crystal, system, method, remark, mean distance from Si to 3 O neighbours (for the defect's Si) [Å]
monoclinic hafnium oxide, "Si_Hf-Y_Hf, charge -1, C1 symmetry", PBEsol at r2SCAN's lattice, the structure may be metastable in r2SCAN, 1.660